{"compound": "GaO", "space_group": "P41212", "system": "(110) surface, ending in O over GaO, from the bulk band edges", "method": "HSE06", "electron affinity [eV]": 1.6}
{"compound": "monoclinic NaCuF₃(001) surface", "space_group": "P2₁/c", "system": "outermost layer Na, subsurface F, from the bulk band edges", "method": "r2SCAN", "electron affinity [eV]": 4.1}
{"compound": "monoclinic MnTiO₄(010) surface", "space_group": "P2₁/c", "system": "outermost layer 2 O, subsurface MnTi, from the bulk band edges", "method": "r²SCAN+U", "electron affinity [eV]": 6.4}
{"compound": "rhombohedral ordered Ga₀.₅Al₀.₅F₃(112̄0) surface", "space_group": "R3̄", "system": "outermost layer a half layer of F, subsurface a half layer of F and F, from the bulk band edges", "method": "HSE06", "electron affinity [eV]": 4.8}